Simulation summary

## 4H-SiC (P63mc), Cl on C's site next to a vacancy of Si, 4H polytype, charge +2, spin 3/2, on the hexagonal site of Si and the quasi-cubic site of C, about Cs symmetry, nucleus: C with 3 Si at 1.84 to 1.85 Å, with the most spin, mean of 3 alike
PBEsol on HSE06 geometries results
remark: a state with opposed spins is lower; the ground state is unsure
isotropic ¹³C hyperfine coupling a: 25.6 MHz
axial ¹³C hyperfine coupling b (A∥ = a + 2b): 18.9 MHz
net spin on the atom (in its Voronoi cell): 0.673 electrons